First-principles data

Hg5In2Te8 in I-4m2
functional: r2SCAN+rVV10
formation energy from the elements: -0.27 eV atom⁻¹

InSbSe in No. 156
functional: HSE06 with spin-orbit coupling
ΔEg (smallest vertical gap minus band gap, HSE06 with SOC): 0.00 eV
HSE06 band gap reduction due to spin-orbit coupling: 0.11 eV

NiIn3V4O16 in P-1
functional: r2SCAN+U
mass per unit volume: 4.62 g cm⁻³
ΔE vs. competing phases: 35 meV atom⁻¹

YFe11Si in Pmma
functional: r²SCAN
mass per unit volume: 7.03 g cm⁻³
ΔE vs. competing phases: 17 meV atom⁻¹
cohesive energy Ec: 4.75 eV atom⁻¹
total density of states (TDOS) at EF: 0.74 per eV per atom

ScZr₂N in No. 160
functional: r²SCAN
shear modulus G: 64 GPa
elastic modulus: 163 GPa

(001)-oriented Sr₃TeSe₂ surface in No. 71
functional: r2SCAN+rVV10
ionization potential (IP): 4.53 eV

K₂Cu₂HfTe₄ in No. 21
functional: r²SCAN
formation energy from the elements: -0.85 eV atom⁻¹

(0001)-oriented VSbI₂ surface in No. 164
functional: r2SCAN+rVV10
surface energy: 0.12 J m⁻²

BaSrRhTaO₆ in No. 216
functional: r²SCAN
formation energy from the elements: -2.73 eV atom⁻¹

Ag₈Ru₈O₂₇ in No. 1
functional: r²SCAN
mean atomic volume: 11.7 Å³ per atom

Ni₆Ir₁₅Cu₂Au₄ in No. 12
functional: r²SCAN
remark: the magnetic order is undecided
largest atom-resolved magnetic moment: 0.69 μB
magnetic polarization J: 0.13 T
absolute spin polarisation at the Fermi level: 17 %
energy gain of the FM state over the most stable alternative spin configuration: 0.0 meV per magnetic atom

ScTa2N2 in R-3m
functional: r²SCAN
mass per unit volume: 11.63 g cm⁻³
ΔE vs. competing phases: 2 meV atom⁻¹
cohesive energy Ec: 7.40 eV atom⁻¹
total density of states (TDOS) at EF: 0.29 per eV per atom

Na2Cu(SO4)2 in P-1
functional: r2SCAN+U+rVV10
mass per unit volume: 3.04 g cm⁻³
ΔE vs. competing phases: -4 meV atom⁻¹

CdZnP4 in P21/c
functional: HSE06
theoretical electronic band gap: 1.52 eV

Cu₂CdSiSe₄ in No. 111
functional: HSE06
theoretical electronic band gap: 1.20 eV

(100)-oriented B2 NiSi surface in No. 221, nonmagnetic calculation
functional: r²SCAN
vacuum work function: 4.98 eV
lab value: NiSi (Pnma): work function 4.84 eV

Mo3Si4 in I4/mmm, (103) surface
functional: r²SCAN
vacuum work function: 4.90 eV

(0001)-oriented alpha-Fe₂O₃ surface in No. 167
functional: r2SCAN+U
surface energy: 1.40 J m⁻²
lab value: Fe2O3 (haematite, R-3c): mean surface energy 1.357 J/m² (surface free energy in vacuo)

Be₁₅Al₄O₂₁ in No. 157
functional: DD-RSH-CAM
theoretical electronic band gap: 10.93 eV

cubic PbTiO₃ in No. 221, neutral O-site vacancy (V_O)
functional: r²SCAN
M_tot(with vacancy) − M_tot(pristine): 0.00 μB

Pd3Ti2Ta2O12 in C2/m
functional: r2SCAN+U
mean atomic volume: 11.3 Å³ per atom

MgFeO₂ in No. 14
functional: r2SCAN+U
shear modulus G: 97 GPa
elastic modulus: 244 GPa

(151)-oriented MoGaAl surface in No. 63
functional: r²SCAN
vacuum work function: 4.26 eV

Zr₅N₆ in No. 164
functional: r²SCAN
mass per unit volume: 6.64 g cm⁻³
ΔE vs. competing phases: 77 meV atom⁻¹
cohesive energy Ec: 6.99 eV atom⁻¹
total density of states (TDOS) at EF: 0.15 per eV per atom

filled skutterudite LaCo₄P₁₂
functional: r²SCAN
formation energy from the elements: -0.56 eV atom⁻¹

KGaSe₂ in No. 15
functional: the study of doping limits (r2SCAN, against HSE06's band edges)
E_pin(p-type) − E_VBM: 0.09 eV
n-type pinning energy below the CBM: 0.38 eV
larger of the doping-limit offsets EC − E_lim(n) and E_lim(p) − EV: 0.38 eV

LuAlO₃ in No. 194
functional: r²SCAN
bulk modulus K: 200 GPa

AcB₃O₆ in No. 15
functional: r²SCAN
average surface energy of the equilibrium crystal shape: 0.67 J m⁻²
percentage area of the main crystallographic form in the equilibrium habit: 31 %
ECS flatness: 1.24
elongation of the equilibrium morphology: 1.44
Wulff crystal sphericity: 0.85
energy of formation of a 5 nm nanocrystal: -2.921 eV atom⁻¹

Ta₇Nb₂Cd₃P₆S₆ in No. 189
functional: PBEsol
mean atomic volume: 17.7 Å³ per atom

Ba₂₁OSe₆S₈F₁₂ in No. 162
functional: r²SCAN
bulk modulus K: 47 GPa

Ni₈CrGe₈Te₇O₄₈ in No. 149
functional: r2SCAN+U
bulk modulus K: 160 GPa

Pt₂Ag₃F in No. 164
functional: r²SCAN
magnetic moment: 0.00 μB per atom